Simulation summary

Ni2Pd2GeSi3 (space group Pm) by DFT (r2SCAN) (remark: doubtful: it includes the strain energy of another functional's geometry) => formation energy -0.43 eV per atom
Hf4CN3 (space group C2/m), C2/m order with 46% unlike pairs by PET-OMAD-S (machine-learned potential) => formation energy -1.76 eV per atom
TiNb (space group Pm-3m) by MACE-MPA-0 (machine-learned potential) => formation energy 0.08 eV per atom
In2ClBr (space group Amm2) by DFT (r2SCAN) (remark: doubtful: it includes the strain energy of another functional's geometry) => formation energy -0.89 eV per atom
H2TaSbS6 (space group R3) by PBE+D3(BJ) => formation energy -0.23 eV per atom
MgHfO3 (space group Cmce) by DFT (LDA) (remark: doubtful: it includes the strain energy of another functional's geometry) => formation energy -3.51 eV per atom
VCr2Re9B4 (space group Amm2) by DFT (PBE) => formation energy -0.24 eV per atom
GeSSe (space group Cc) by DFT (PBE) => formation energy -0.29 eV per atom
Ta2NbN3 (space group P-6) by PW91 => formation energy -1.18 eV per atom
Al2PtCo (space group P4/mmm) by DFT (PBE) => formation energy -0.76 eV per atom
B1 SiC by DFT (r2SCAN) (remark: doubtful) => formation energy 0.47 eV per atom [observed: SiC (β, cubic, F-43m): formation enthalpy = -65.3 kJ/mol (298 K)]
HfMn3Cs2F12 (space group R-3m) by PBE+U => formation energy -3.35 eV per atom
NbVK2O6 (space group Fm-3m) by rSCAN => formation energy -2.51 eV per atom
W2Ba3O9 (space group R-3c) by SCAN (remark: doubtful: it includes the strain energy of another functional's geometry) => formation energy -2.90 eV per atom
AlBP2 (space group P3m1) by MS2 (remark: doubtful: it includes the strain energy of another functional's geometry) => formation energy -0.31 eV per atom
ScBSb2 (space group Pmma) by r2SCAN+rVV10 (remark: doubtful: it includes the strain energy of another functional's geometry) => formation energy 0.22 eV per atom
SrC2N2Se2 (space group C2/c) by DFT (PBE) (remark: doubtful: it includes the strain energy of another functional's geometry) => formation energy -0.33 eV per atom
Sb4SSe5, sheet by PET-OMat-S (machine-learned potential) => formation energy -0.26 eV per atom
NbLaMg2O6 (space group Fm-3m) by DFT (r2SCAN) (remark: doubtful: it includes the strain energy of another functional's geometry) => formation energy -2.22 eV per atom
TiCu2Ni (space group F-43m) by DFT (PBEsol) => formation energy -0.16 eV per atom
FeBi2ScO6 (space group R3) by DFT (PBEsol) (remark: not the ground state) => formation energy -1.82 eV per atom
NiPt2HfSi4 (space group Pm) by DFT (PBEsol) => formation energy -0.58 eV per atom
Pb4SSe3 (space group Pmm2) by r2SCAN+rVV10 (remark: doubtful: it includes the strain energy of another functional's geometry) => formation energy -0.66 eV per atom
CoReGe2 (space group P21) by TPSS (remark: doubtful: it includes the strain energy of another functional's geometry) => formation energy -0.06 eV per atom